Task: estimate the r2SCAN meta-GGA result for one added water molecule (whole or as two hydroxyls) in amorphous In-Ga-Zn oxide (In:Ga:Zn = 1:1:4) (mean over sites beside voids) (remark: a learned potential made the glass; not checked against measurements, and a related check on crystals missed).
Answer: energy of the hydroxyl pair with respect to the undissociated molecule -0.63 eV

Task: estimate the DD-PBE0 result for an interstitial H2O (molecular or as 2 OH) in a-In-Ga-Zn-O with In:Ga:Zn = 4:2:3 (mean of void-adjacent sites) (remark: a learned potential made the glass; not checked against measurements, and a related check on crystals missed).
Answer: energy of the hydroxyl pair with respect to the undissociated molecule -0.58 eV

Q: What does r2SCAN meta-GGA give for one added water molecule (whole or as two hydroxyls) in amorphous In-Ga-Zn oxide (In:Ga:Zn = 10:1:1) (at a site beside a void where it rests at charge 0 as two hydroxyls, with O bonded to In at 2.12 Å, In at 2.29 Å, In at 2.30 Å, and O bonded to In at 2.09 Å, In at 2.14 Å) (remark: a learned potential made the glass; not checked against measurements, and a related check on crystals missed; one site in one model)?
A: The energy of the hydroxyl pair with respect to the undissociated molecule is -0.34 eV.

Q: What does r2SCAN meta-GGA give for an interstitial H2O (molecular or as 2 OH) in a-In-Ga-Zn-O with In:Ga:Zn = 3:1:2 (mean of void-adjacent sites) (remark: a learned potential made the glass; not checked against measurements, and a related check on crystals missed)?
A: The energy of the hydroxyl pair with respect to the undissociated molecule is -0.63 eV.

Task: estimate the HSE06 (relaxed in HSE06) result for an interstitial H2O (molecular or as 2 OH) in a-In-Ga-Zn-O with In:Ga:Zn = 1:1:2 (at a site beside a void where it rests at charge 0 as two hydroxyls, with O bonded to Ga at 1.87 Å, Zn at 2.03 Å, and O bonded to Zn at 2.04 Å, Zn at 2.19 Å, In at 2.19 Å) (remark: a learned potential made the glass; not checked against measurements, and a related check on crystals missed; one site in one model; includes a lasting rearrangement of the glass).
Answer: energy of the hydroxyl pair with respect to the undissociated molecule -0.33 eV

Task: estimate the HSE06 hybrid DFT result for incorporated water (one molecule, as H2O or two hydroxyls) in InGaZnO4 glass cooled at 3 K ps⁻¹ (at a site beside a void where it rests at charge 0 as two hydroxyls, with O bonded to Zn at 1.94 Å, Zn at 2.10 Å, In at 2.24 Å, and O bonded to Zn at 2.13 Å, In at 2.23 Å, In at 2.26 Å) (remark: a learned potential made the glass; not checked against measurements, and a related check on crystals missed; one site in one model).
Answer: energy of the hydroxyl pair with respect to the undissociated molecule -0.56 eV

Q: What does r2SCAN meta-GGA give for an interstitial H2O (molecular or as 2 OH) in a-In-Ga-Zn-O with In:Ga:Zn = 2:1:3 (at a site beside a void where it rests at charge 0 as two hydroxyls, with O bonded to Zn at 1.97 Å, Zn at 2.08 Å, In at 2.26 Å, and O bonded to Ga at 1.84 Å, Zn at 2.04 Å) (remark: a learned potential made the glass; not checked against measurements, and a related check on crystals missed; one site in one model)?
A: The energy of the hydroxyl pair with respect to the undissociated molecule is -0.27 eV.

Task: estimate the HISS result for one added water molecule (whole or as two hydroxyls) in amorphous In-Ga-Zn oxide (In:Ga:Zn = 1:3:6) (at a site beside a void where it rests at charge 0 as two hydroxyls, with O bonded to Ga at 1.93 Å, Zn at 2.18 Å, In at 2.28 Å, and O bonded to Zn at 2.00 Å, Zn at 2.08 Å, Ga at 2.12 Å) (remark: a learned potential made the glass; not checked against measurements, and a related check on crystals missed; one site in one model).
Answer: energy of the hydroxyl pair with respect to the undissociated molecule -0.56 eV

Task: estimate the HSE06 (relaxed in HSE06) result for an interstitial H2O (molecular or as 2 OH) in a-In-Ga-Zn-O with In:Ga:Zn = 1:4:1 (at a site beside a void where it rests at charge 0 as two hydroxyls, with O bonded to In at 2.10 Å, In at 2.20 Å, and O bonded to Zn at 1.97 Å, In at 2.16 Å) (remark: a learned potential made the glass; not checked against measurements, and a related check on crystals missed; one site in one model).
Answer: energy of the hydroxyl pair with respect to the undissociated molecule -0.45 eV

Q: What does HSE06 hybrid DFT give for an interstitial H2O (molecular or as 2 OH) in a-In-Ga-Zn-O with In:Ga:Zn = 1:2:1 (at a site beside a void where it rests at charge 0 as two hydroxyls, with O bonded to Ga at 2.06 Å, In at 2.19 Å, In at 2.39 Å, and O bonded to Ga at 1.90 Å, Zn at 2.20 Å, Zn at 2.32 Å) (remark: a learned potential made the glass; not checked against measurements, and a related check on crystals missed; one site in one model; includes a lasting rearrangement of the glass)?
A: The energy of the hydroxyl pair with respect to the undissociated molecule is -0.92 eV.

Q: What does HISS give for one added water molecule (whole or as two hydroxyls) in amorphous In-Ga oxide (In:Ga = 3:1) (at a site beside a void where it rests at charge 0 as two hydroxyls, with O bonded to In at 2.15 Å, In at 2.24 Å, In at 2.39 Å, and O bonded to In at 2.24 Å, In at 2.27 Å) (remark: a learned potential made the glass; not checked against measurements, and a related check on crystals missed; one site in one model)?
A: The energy of the hydroxyl pair with respect to the undissociated molecule is -0.16 eV.

Q: What does HISS give for one added water molecule (whole or as two hydroxyls) in amorphous In-Ga-Zn oxide (In:Ga:Zn = 3:2:1) (at a site beside a void where it rests at charge 0 as two hydroxyls, with O bonded to In at 2.19 Å, In at 2.27 Å, In at 2.38 Å, and O bonded to Ga at 1.96 Å, Ga at 2.02 Å) (remark: a learned potential made the glass; not checked against measurements, and a related check on crystals missed; one site in one model)?
A: The energy of the hydroxyl pair with respect to the undissociated molecule is -0.06 eV.